Computed values

Q: What does GGA-PBEsol give for the (001) facet of stishovite (silica) (8.1-Å-thick slab)?
A: The surface energy is 2.8 J/m2.
Experiment gives SiO2 (amorphous) a mean surface energy of 0.26 J/m² (siloxane (Si-O-Si) surface).

Q: What does EAM (force field) give for the (11-20) surface of hcp Ag (P63/mmc) (4.3 Å film)?
A: The surface energy is 1.0 J/m2.
Measurements on Ag (Fm-3m) find a mean surface energy of 1.14 J/m².

Task: estimate the r²SCAN result for the Li2PtSb (110) surface (F-43m) (4.5-Å-thick slab).
Answer: surface energy 0.6 J/m2

Q: What does PET-OMat-S (machine-learned potential) give for the Li3Ga2 (0001) surface (R-3m) (18.4-Å-thick slab)?
A: The surface energy is 1.7 J/m2.